Simulation summary

According to HSE06 hybrid DFT, Y$_3$Sb$_5$O$_{12}$ in I$\bar{4}$3m has a magnetization M of 0.00 μB/atom. At the DFT-LDA level, In5Bi3 in I4/mcm shows a formation energy of 0.02 eV atom⁻¹. At the r2SCAN meta-GGA level, Th$_4$N in Pm$\bar{3}$m shows a formation energy of -0.66 eV atom⁻¹. According to r2SCAN+rVV10, a (411)-oriented K$_3$BaNb$_4$O$_{12}$ surface in Im$\bar{3}$m has a γ$_{surf}$ of 1.23 J/m^2. At the r2SCANh level, X2-Sc2SiO5 in C2/c shows a formation energy of -3.60 eV atom⁻¹. According to r2SCAN meta-GGA, the (021) surface of CaIr2Al10 in Cmcm has a γ$_{surf}$ of 1.33 J/m^2. At the HSEsol level, ordered Mg$_{0.2}$Cd$_{0.8}$Te in I$\bar{4}$m2 shows a computed min. direct gap of 1.80 eV, a computed energy gap including spin-orbit interaction of 1.50 eV, a mass density of 5.46 g cm⁻³ and a ΔE vs. competing phases of 1 meV atom⁻¹. At the r2SCAN+rVV10 level, a (101)-oriented In$_4$As$_3$Se surface in I$\bar{4}$2m shows a γ$_{surf}$ of 0.45 J/m^2. At the r2SCAN meta-GGA level, Ni$_2$FeO$_4$ in Fd$\bar{3}$m shows a volume per atom of 9.8 A^3/atom. According to r2SCAN meta-GGA, HfZr$_2$C$_3$ in Immm has an elastic shear modulus of 179.3 GPa and a modulus of elasticity in tension of 429 GPa. At the r2SCAN with the gap of G0W0@r2SCAN, with independent particles level, pseudowollastonite-type BaGeO3 in C2/c (gap: G0W0, wavelength: 193, period: 100, width: 30, height: 150) shows a film n at 193 nm of 1.89 and an optical constant k of the film at 193 nm of 0.00. According to Boltzmann equation in r2SCAN+rVV10, CsAgNpS$_3$ in Cmcm has a fraction of the phonon thermal conductivity carried by interband tunneling at 300 K (r2SCAN BTE) of 3.14 % and an average phonon linewidth-to-frequency ratio at 300 K from the Boltzmann transport equation with r2SCAN of 1.62 %.